Computed values

amorphous InGaO_x (In/Ga = 1/2), Ga atom (bonded to 5 O at 1.88 to 2.08 Å), melt-quench model no. 2, without defects by HSE06 on r²SCAN geometries (remark: such values missed their lab check; a learned potential made the glass) -> ⁷¹Ga QCC (C_Q) -14.7 MHz
amorphous InGaZnO4 of low density (5.53 g/cm³), Ga atom (bonded to 4 O at 1.83 to 1.90 Å) (the 3rd highest in coupling of 4 such), defect-free, quenched sample 2 by r²SCAN (remark: such values missed their lab check; a learned potential made the glass) -> ⁷¹Ga QCC (C_Q) 14.3 MHz, η (EFG) 0.51
In-Ga-Zn oxide (amorphous, 1:3:2 metal atomic ratio), Ga atom (bonded to 4 O at 1.83 to 1.91 Å), melt-quench model no. 5, without defects by r²SCAN with semicore states (remark: such values missed their lab check; a learned potential made the glass; the sign means little, as η is near 1) -> ⁷¹Ga QCC (C_Q) -12.5 MHz
amorphous In-Ga-Zn oxide (In:Ga:Zn = 3:1:2), Ga atom (bonded to 4 O; 3.33 Å from the defect) at an O vacancy (charge +2; the missing O was bonded to 4 In; nearest metals In at 2.0 Å, In at 2.3 Å, In at 2.4 Å, In at 2.4 Å and Ga at 3.3 Å) by HSE06 on r²SCAN geometries (remark: such values missed their lab check; a learned potential made the glass; includes a lasting rearrangement of the glass) -> ⁷¹Ga QCC (C_Q) 15.6 MHz
amorphous Ga-Zn oxide (Ga:Zn = 1:2), Ga atom (bonded to 4 O; 3.27 Å from the defect) at interstitial H (charge +1; as a hydroxyl; nearest metals Zn at 2.3 Å, Ga at 2.4 Å, Ga at 2.8 Å, Zn at 3.0 Å and Zn at 3.1 Å) by r²SCAN (remark: such values missed their lab check; a learned potential made the glass; includes a lasting rearrangement of the glass) -> ⁷¹Ga QCC (C_Q) -20.3 MHz, η (EFG) 0.51
amorphous InGaO_x (In/Ga = 3/1), Ga atom (bonded to 4 O; 3.45 Å from the defect) at interstitial H (charge -1; as H on metal; nearest metals In at 1.8 Å, In at 2.0 Å, Ga at 3.3 Å, Ga at 3.4 Å and Ga at 3.5 Å) by HSE06 on r²SCAN geometries (remark: such values missed their lab check; a learned potential made the glass; usually not the lowest form at this charge; includes a lasting rearrangement of the glass) -> ⁷¹Ga QCC (C_Q) -19.6 MHz
amorphous GaZnO_x (Ga/Zn = 5/1), Ga atom (neighbours O at 1.82, 1.85 and 1.87 Å; H at 1.55 Å; nearest metal Ga at 3.10 Å; 1.55 Å from the defect) at an O vacancy holding two H (charge 0; as two H on metals; the missing O was bonded to 2 Ga and 2 Zn; nearest metals Zn at 1.8 Å, Ga at 2.0 Å, Ga at 2.1 Å, Zn at 2.3 Å and Ga at 3.3 Å) by r²SCAN (remark: such values missed their lab check; a learned potential made the glass) -> ⁷¹Ga QCC (C_Q) 26.2 MHz, η (EFG) 0.50
amorphous InGaO_x (In/Ga = 1/1), Ga atom (bonded to 4 O; 3.23 Å from the defect) at interstitial H (charge -1; as a hydroxyl; nearest metals Ga at 2.4 Å, Ga at 2.4 Å, Ga at 2.6 Å, In at 2.9 Å and In at 3.1 Å) by r²SCAN (remark: such values missed their lab check; a learned potential made the glass; it may ionize in a larger cell; metals trap two of the electrons, and in HSE06 such forms are almost never as stable as charge +1; includes a lasting rearrangement of the glass) -> ⁷¹Ga QCC (C_Q) 41.4 MHz, η (EFG) 0.67
In-Ga-Zn oxide (amorphous, 2:1:1 metal atomic ratio), Ga atom (neighbours O at 1.78, 1.84 and 1.89 Å; H at 1.71 Å; nearest metal Zn at 2.98 Å; 1.71 Å from the defect) at an O vacancy holding one H (charge -1; as H on metal; the missing O was bonded to 1 In and 2 Ga; nearest metals Ga at 1.9 Å, In at 2.0 Å, Ga at 2.7 Å, Zn at 3.1 Å and Zn at 3.3 Å) by HSE06 on r²SCAN geometries (remark: such values missed their lab check; a learned potential made the glass; it may ionize in a larger cell; metals trap two of the electrons, and in HSE06 such forms are almost never as stable as charge +1) -> ⁷¹Ga QCC (C_Q) -24.6 MHz, η (EFG) 0.55
In-Ga-Zn oxide (amorphous, 1:2:1 metal atomic ratio), Ga atom (bonded to 5 O at 1.90 to 1.95 Å), melt-quench model no. 3, without defects by HSE06 on r²SCAN geometries (remark: such values missed their lab check; a learned potential made the glass) -> ⁷¹Ga QCC (C_Q) 23.4 MHz
In-Ga-Zn oxide (amorphous, 4:2:3 metal atomic ratio), Ga atom (bonded to 4 O at 1.82 to 1.88 Å), melt-quench model no. 3, without defects by r²SCAN with semicore states (remark: such values missed their lab check; a learned potential made the glass) -> ⁷¹Ga QCC (C_Q) 15.6 MHz
In-Ga-Zn oxide (amorphous, 10:1:1 metal atomic ratio), Ga atom (bonded to 5 O at 1.85 to 2.09 Å), melt-quench model no. 4, without defects by r²SCAN (remark: such values missed their lab check; a learned potential made the glass) -> ⁷¹Ga QCC (C_Q) 11.3 MHz, η (EFG) 0.61
amorphous Ga2O3 (a-Ga2O3), Ga atom (bonded to 5 O at 1.81 to 2.30 Å) (the lower in coupling of 2 such), melt-quench model no. 1, without defects by LAK on r²SCAN geometries (remark: such values missed their lab check; a learned potential made the glass) -> ⁷¹Ga QCC (C_Q) -24.1 MHz
amorphous In-Ga-Zn oxide (In:Ga:Zn = 1:1:4), Ga atom (bonded to 5 O; 3.39 Å from the defect) at an O vacancy (charge 0; the missing O was bonded to 1 Ga and 3 Zn; nearest metals Zn at 1.5 Å, Ga at 1.6 Å, Zn at 2.2 Å, Zn at 2.6 Å and Zn at 2.8 Å) by r²SCAN (remark: such values missed their lab check; a learned potential made the glass; includes a lasting rearrangement of the glass) -> ⁷¹Ga QCC (C_Q) -19.5 MHz, η (EFG) 0.74
amorphous In-Ga oxide (In:Ga = 2:1), Ga atom (bonded to 5 O; 2.38 Å from the defect) at interstitial H (charge +1; as a hydroxyl; nearest metals Ga at 2.4 Å, In at 2.7 Å, Ga at 2.8 Å, Ga at 3.0 Å and In at 3.2 Å) by r²SCAN (remark: such values missed their lab check; a learned potential made the glass) -> ⁷¹Ga QCC (C_Q) -22.2 MHz, η (EFG) 0.45
amorphous In-Ga-Zn oxide (In:Ga:Zn = 1:3:6), Ga atom (neighbours O at 1.86, 1.90 and 1.91 Å; H at 1.59 Å; nearest metal Zn at 2.90 Å; 1.59 Å from the defect) at an O vacancy holding two H (charge +2; as one H on metal and a hydroxyl; the missing O was bonded to 1 Ga and 3 Zn; nearest metals Ga at 1.8 Å, Zn at 2.1 Å, Zn at 2.3 Å, Zn at 2.8 Å and Zn at 3.3 Å) by HSE06 on r²SCAN geometries (remark: such values missed their lab check; a learned potential made the glass; the structure isn't a minimum in HSE06) -> ⁷¹Ga QCC (C_Q) -11.4 MHz, η (EFG) 0.40
In-Ga-Zn oxide (amorphous, 1:4:1 metal atomic ratio), Ga atom (bonded to 4 O; 3.41 Å from the defect) at an O vacancy (charge 0; the missing O was bonded to 1 In and 2 Ga; nearest metals Ga at 1.3 Å, Ga at 1.7 Å, In at 2.5 Å, Ga at 3.1 Å and Ga at 3.4 Å) by r²SCAN (remark: such values missed their lab check; a learned potential made the glass) -> ⁷¹Ga QCC (C_Q) 15.3 MHz, η (EFG) 0.48
In-Ga-Zn oxide (amorphous, 2:3:1 metal atomic ratio), Ga atom (bonded to 5 O; 2.63 Å from the defect) at interstitial H (charge -1; as a hydroxyl; nearest metals Ga at 2.5 Å, Ga at 2.6 Å, Ga at 2.6 Å, In at 2.9 Å and In at 2.9 Å) by HSE06 on r²SCAN geometries (remark: such values missed their lab check; a learned potential made the glass; it may ionize in a larger cell; metals trap two of the electrons, and in HSE06 such forms are almost never as stable as charge +1; the sign means little, as η is near 1) -> ⁷¹Ga QCC (C_Q) 26.6 MHz
amorphous In-Ga-Zn oxide (In:Ga:Zn = 1:1:2), Ga atom (bonded to 4 O at 1.83 to 1.88 Å), defect-free, quenched sample 3 by r²SCAN with semicore states (remark: such values missed their lab check; a learned potential made the glass) -> ⁷¹Ga QCC (C_Q) 10.5 MHz
amorphous GaZnO_x (Ga/Zn = 1/1), Ga atom (bonded to 4 O; 3.49 Å from the defect) at interstitial H (charge -1; as H on metal; nearest metals Zn at 1.6 Å, Ga at 2.6 Å, Zn at 2.6 Å, Zn at 3.0 Å and Ga at 3.1 Å) by r²SCAN (remark: such values missed their lab check; a learned potential made the glass; usually not the lowest form at this charge) -> ⁷¹Ga QCC (C_Q) -16.3 MHz, η (EFG) 0.42
amorphous GaZnO_x (Ga/Zn = 1/5), Ga atom (bonded to 4 O; 3.37 Å from the defect) at interstitial H (charge -1; as H on metal; nearest metals Zn at 1.6 Å, Zn at 2.7 Å, Zn at 2.8 Å, Zn at 3.0 Å and Zn at 3.2 Å) by HSE06 on r²SCAN geometries (remark: such values missed their lab check; a learned potential made the glass; usually not the lowest form at this charge; includes a lasting rearrangement of the glass) -> ⁷¹Ga QCC (C_Q) 16.2 MHz
amorphous InGaO_x (In/Ga = 1/5), Ga atom (bonded to 4 O at 1.83 to 1.86 Å) (the 3rd highest in coupling of 3 such), melt-quench model no. 2, without defects by HSE06 on r²SCAN geometries (remark: such values missed their lab check; a learned potential made the glass) -> ⁷¹Ga QCC (C_Q) -19.0 MHz
In-Ga-Zn oxide (amorphous, 2:1:3 metal atomic ratio), Ga atom (bonded to 4 O; 3.72 Å from the defect) at an O vacancy holding one H (charge +1; as H on metal; the missing O was bonded to 2 In, 1 Ga and 1 Zn; nearest metals In at 2.1 Å, In at 2.3 Å, Ga at 2.3 Å, Zn at 3.0 Å and Zn at 3.4 Å) by HSE06 on r²SCAN geometries (remark: such values missed their lab check; a learned potential made the glass) -> ⁷¹Ga QCC (C_Q) -20.2 MHz